{"formula": "wurtz-stannite Ag2CdSiS4", "xc": "r2SCAN+D3(BJ)+SOC", "ΔH_f [eV per atom]": -0.62}